DFT (PBEsol) run on GdMnTiSn2 (I-4m2, No. 119) (remark: not the ground state; doubtful) finished: calculated density = 7.789 g/cm³, average nearest-neighbor distance ⟨d_NN⟩ = 2.795 Å, unit-cell edge length a = 4.121 Å, cell parameter along the c axis = 12.49 Å, mean distance d_avg of the 16 nearest atoms from the Gd site = 3.487 Å